{"compound": "In2Bi", "space_group": "Fm-3m", "method": "vdW-DF-cx", "remark": "doubtful: differences from other cells or methods may come from unequal k-meshes, smearings or other settings; without LO-TO splitting", "highest zone-center phonon frequency [cm⁻¹]": 89}
{"compound": "Mn2CoPt2Ni", "space_group": "P4mm", "method": "r²SCAN", "remark": "not the ground state", "bulk modulus [GPa]": 182}
{"compound": "CoRuCuAl2", "space_group": "P4mm", "system": "+3.6% shear strain between [001] and [100]", "method": "r²SCAN", "mean distance to the nearest neighbour [Å]": 2.468, "shortest distance from Cu to its first shell of neighbours [Å]": 2.468, "longest distance from Cu to its first shell of neighbours [Å]": 3.147}
{"compound": "NiAuCu2In8", "space_group": "I4/mmm", "method": "GGA-PBEsol", "lowest optical phonon at the zone centre (negative if imaginary) [cm⁻¹]": 68.16}
{"compound": "Mg2MnIBr5", "space_group": "Cm", "system": "in the ferromagnetic phase", "method": "r²SCAN", "net magnetic moment [μB per atom]": 0.56}
{"compound": "Bi2Te3", "space_group": "C2", "method": "HSE12", "mean electron effective mass [electron masses]": 0.12, "measured": "Bi2Te3 (tetradymite, R-3m): electron mass 0.58 m_e (density-of-states)"}
{"compound": "Sr2MoO5", "space_group": "I4mm", "method": "GGA-PBEsol", "remark": "doubtful", "hole mass (harmonic mean over directions) [m_e]": 4.928}
{"compound": "InAl2As3", "space_group": "Cm", "system": "Imm2-ordered", "method": "HSE", "calculated band gap [eV]": 1.95}